Q: What does GW (G0W0@r2SCAN) give for BaSrO2 (R-3m)?
A: The calculated electronic band gap is 4.6 eV.